Within DFT-HSE06, dititanium carbide (Ti2C) (No. 164) is found to have an energy of formation of -0.8 eV per atom.